Computed values

compound  system  method  mean bond length from Cu to the ligand's sulfuryl O [Å]  d_av(Cu–S_ligand) [Å]  Cu–water bond distance (avg.) [Å]  H-bond count with outer waters (solute as donor)  n_HB accepted from outer-shell waters
[Cu(S2O3)(H2O)3] in water  square pyramidal, doublet, ligand bound by 1 S and 1 sulfuryl O; ligand, in any protonation state: thiosulfate  B3LYP-D4/C-PCM with 12 explicit outer waters  2.025  2.355  2.106  6  6